Computed values

With PET-MAD-S 1.6 (machine-learned potential), we obtain for SnCd3S2Te2 [P3m1] (under 6 GPa pressure) a lowest optical phonon frequency at Γ (imaginary shown as negative) of -34.18 cm⁻¹.
With rVV10, we obtain for Pt3TeS3Se2 [Cm] a lowest optical phonon frequency at Γ (imaginary shown as negative) of 70.07 cm⁻¹.
With GGA-PBEsol, we obtain for SnSi7 [Pmm2] (under 1 GPa pressure) a lowest optical phonon frequency at Γ (imaginary shown as negative) of 71.73 cm⁻¹, a κ_l,avg (300 K) of 34.42 W/m-K and a mean κ_lat of the monoisotopic crystal at room temperature of 36.80 W/m-K.
Calculations on Bi2Zr3 [R-3m] with PET-OMat-S (machine-learned potential) yield a lowest optical phonon frequency at Γ (imaginary shown as negative) of 49.52 cm⁻¹.
Calculations on NiO2 [R-3m] with optPBE-vdW yield a lowest optical phonon frequency at Γ (imaginary shown as negative) of 475.7 cm⁻¹.
Calculations on IBrCl2 [P-1] (at 8 GPa) with MACE-MPA-0+D3(BJ) (machine-learned potential) yield a lowest optical phonon frequency at Γ (imaginary shown as negative) of 54.05 cm⁻¹.
With r²SCAN, we obtain for Ir2RhNb [P4/mmm] (keeping the NbRhCo2 lattice) a lowest optical phonon frequency at Γ (imaginary shown as negative) of 189.3 cm⁻¹, a phonon-limited in-plane resistivity ρ_ab at room temperature of 3.935 μΩ·cm, a ρ_c (phonon-limited, 300 K) of 4.258 μΩ·cm, an electron-phonon coupling constant λ of 0.174 and an electronic mean free path ℓ at room temperature of 28.96 nm.
Calculations on CaSr2BaSe4 [P2/m] (uniaxial [100] strain of -3%, laterally clamped) with HSE yield a lowest optical phonon frequency at Γ (imaginary shown as negative) of 62.60 cm⁻¹.
With r²SCAN, we obtain for Sr2SSe [P4/mmm] a lowest optical phonon frequency at Γ (imaginary shown as negative) of 76.45 cm⁻¹, a mean high-frequency relative permittivity of 4.478, a κ_l,avg (300 K) of 8.242 W/m-K, a κ_L (⊥ c, 300 K) of 8.427 W/m-K, a c-axis lattice thermal conductivity at room temperature of 7.874 W/m-K and a mean κ_lat of the monoisotopic crystal at room temperature of 8.411 W/m-K.
With r²SCAN, we obtain for Ga2SiS [I-42d] (-1% uniaxial strain along [100]) a lowest optical phonon frequency at Γ (imaginary shown as negative) of 84.38 cm⁻¹, a mean high-frequency relative permittivity of 10.21 and a static refractive index n(0) averaged over directions of 3.195.
With GGA-PBEsol, we obtain for Mn2Fr2BrCl5 [Amm2] (uniaxial [100] strain of +2.4%, laterally clamped) (remark: not the ground state) a lowest optical phonon frequency at Γ (imaginary shown as negative) of 18.10 cm⁻¹.
With DFT-LDA, we obtain for SrIn2F4 [I4/mmm] a lowest optical phonon frequency at Γ (imaginary shown as negative) of 62.86 cm⁻¹, a mean high-frequency relative permittivity of 5.854 and a static refractive index n(0) averaged over directions of 2.419.
Calculations on Al2Ag2Mg [C2/m] with EAM (force field) (remark: doubtful: it relaxed to a cell whose proportions differ from the given one's by over 8%) yield a lowest optical phonon frequency at Γ (imaginary shown as negative) of 24.26 cm⁻¹.
With r²SCAN, we obtain for Sr4Ba3O7 [Immm] a lowest optical phonon frequency at Γ (imaginary shown as negative) of 55.21 cm⁻¹, a mean high-frequency relative permittivity of 3.699 and a static refractive index n(0) averaged over directions of 1.923.
Calculations on RaInO6I [P312] (on the lattice of RaAlO6I) with r²SCAN yield a lowest optical phonon frequency at Γ (imaginary shown as negative) of 51.33 cm⁻¹, a mean high-frequency relative permittivity of 3.223, a static refractive index n(0) averaged over directions of 1.795 and a double refraction (n_e − n_o) of -0.019.
With PET-MAD-S 1.6 (machine-learned potential), we obtain for Ag4CuZn [C2/m] a lowest optical phonon frequency at Γ (imaginary shown as negative) of 50.45 cm⁻¹.
Calculations on HfSi2GeO8 [Immm] with r²SCAN yield a lowest optical phonon frequency at Γ (imaginary shown as negative) of 51.74 cm⁻¹, a κ_l,avg (300 K) of 8.974 W/m-K and a mean κ_lat of the monoisotopic crystal at room temperature of 9.058 W/m-K.
Calculations on L10 AuCu [P4/mmm] (-2% uniaxial strain along [100]) with EAM (force field) yield a lowest optical phonon frequency at Γ (imaginary shown as negative) of 141.8 cm⁻¹.
Calculations on Y2GaInN4 [R3m] with r²SCAN yield a lowest optical phonon frequency at Γ (imaginary shown as negative) of 44.34 cm⁻¹.
Calculations on L1₂-ordered AgPd3 (biaxially strained by -2.25% in the (001) plane, cell otherwise fixed) with GGA-PBEsol yield a lowest optical phonon frequency at Γ (imaginary shown as negative) of 158.4 cm⁻¹.
Calculations on In2Au4SbBi [Fmmm] with GGA-PBEsol yield a lowest optical phonon frequency at Γ (imaginary shown as negative) of 20.75 cm⁻¹.
Calculations on Ca2BaSeO6 [R-3] (under biaxial strain of +1% in the (0001) plane) with GGA-PBEsol yield a lowest optical phonon frequency at Γ (imaginary shown as negative) of 93.29 cm⁻¹, a mean high-frequency relative permittivity of 3.903, a static refractive index n(0) averaged over directions of 1.976 and a double refraction (n_e − n_o) of -0.016.
Calculations on Ag2SrSe2 [I4/mmm] with GGA-PBEsol yield a lowest optical phonon frequency at Γ (imaginary shown as negative) of 47.95 cm⁻¹.
Calculations on VHfSe2Te2 [P2/m] (keeping the HfZrSe2Te2 lattice) with rVV10 yield a lowest optical phonon frequency at Γ (imaginary shown as negative) of 60.27 cm⁻¹.
Calculations on Al5P2As2Sb [R3m] (under 1.5 GPa pressure) with GGA-PBEsol yield a lowest optical phonon frequency at Γ (imaginary shown as negative) of 42.40 cm⁻¹.
With GGA-PBEsol, we obtain for MoTa3Hf2C6 [P-3m1] a lowest optical phonon frequency at Γ (imaginary shown as negative) of 80.44 cm⁻¹.
Calculations on FrNaCuPo2 [I-4m2] with HSE yield a lowest optical phonon frequency at Γ (imaginary shown as negative) of -27.53 cm⁻¹.
Calculations on La2Y2PSbBi2 [P2/m] (under biaxial strain of -1.2% in the (100) plane) with r²SCAN yield a lowest optical phonon frequency at Γ (imaginary shown as negative) of 55.56 cm⁻¹.
Calculations on KGeO3 [P4mm] with HSE yield a lowest optical phonon frequency at Γ (imaginary shown as negative) of 118.7 cm⁻¹.
With PET-OMAD-S (machine-learned potential), we obtain for Pt2TaMg [Pmm2] a lowest optical phonon frequency at Γ (imaginary shown as negative) of 76.03 cm⁻¹.
Calculations on Hg4Se3Te [R3m] (under biaxial strain of +1.2% in the (11-20) plane) with r²SCAN yield a lowest optical phonon frequency at Γ (imaginary shown as negative) of 16.91 cm⁻¹.
With r²SCAN, we obtain for Sn2Co3Ge2 [Immm] a lowest optical phonon frequency at Γ (imaginary shown as negative) of -79.04 cm⁻¹.